rhodium aluminide (RhAl) [Pm-3m, no. 221], randomly placed interstitial H atoms, concentration of 2.8 per 100 host sites; PBEsol; ρ_calc: 8.13 g/cm^3; volumetric strain with respect to the ideal crystal with an equal number of sites (error bar of at least 0.5 percentage points): 1.2 %